Simulation summary

Formula	Space group	System	Theory	Remark	ΔE_sub [eV]
NaInS2	R-3m	Se substituting for S, 1 in 14	r²SCAN	doubtful: it includes the strain energy of another functional's geometry	0.26